Simulation summary

Zr4CoC2 (space group Cmcm); r2SCAN meta-GGA; Zr 4d contribution to N(EF) in states per eV per Zr atom 0.46; Co 3d contribution to N(EF) in states per eV per Co atom 0.44; C 2p contribution to N(EF) in states per eV per C atom 0.090
VRhPd2 (space group Pmmn); r2SCAN meta-GGA; V 3d contribution to N(EF) in states per eV per V atom 0.78; Rh 4d contribution to N(EF) in states per eV per Rh atom 0.63; Pd 4d contribution to N(EF) in states per eV per Pd atom 0.29
Mg9In2Ga (space group P4/mmm); r2SCAN meta-GGA; In 5s contribution to N(EF) in states per eV per In atom 0.066; In 5p contribution to N(EF) in states per eV per In atom 0.70; Ga 4s contribution to N(EF) in states per eV per Ga atom 0.055; Ga 4p contribution to N(EF) in states per eV per Ga atom 0.72
BaAuI6 (space group P-1); r²SCAN+rVV10; Ba 5d contribution to N(EF) in states per eV per Ba atom 0.021; Au 5d contribution to N(EF) in states per eV per Au atom 0.13; I 5p contribution to N(EF) in states per eV per I atom 0.15
Sc2AuGe (space group P21/m); r2SCAN meta-GGA; Sc 3d contribution to N(EF) in states per eV per Sc atom 1.04; Au 5d contribution to N(EF) in states per eV per Au atom 0.068; Ge 4s contribution to N(EF) in states per eV per Ge atom 0.013; Ge 4p contribution to N(EF) in states per eV per Ge atom 0.13
KSn2P2 (space group R-3m); r²SCAN+rVV10; Sn 5s contribution to N(EF) in states per eV per Sn atom 0.15; Sn 5p contribution to N(EF) in states per eV per Sn atom 0.15; P 3p contribution to N(EF) in states per eV per P atom 0.38
Y5Mg4Zr (space group P4/mmm); r2SCAN meta-GGA; Y 4d contribution to N(EF) in states per eV per Y atom 1.01; Zr 4d contribution to N(EF) in states per eV per Zr atom 0.66
BiZrIrO6 (space group P-31c); r2SCAN meta-GGA; Bi 6s contribution to N(EF) in states per eV per Bi atom 0.013; Bi 6p contribution to N(EF) in states per eV per Bi atom 0.077; Zr 4d contribution to N(EF) in states per eV per Zr atom 0.054; Ir 5d contribution to N(EF) in states per eV per Ir atom 1.26; O 2p contribution to N(EF) in states per eV per O atom 0.16